Computed values

MS-B86bl gives Ag₂Pd₅Te (I4mm) a volume of 16 Å³/atom.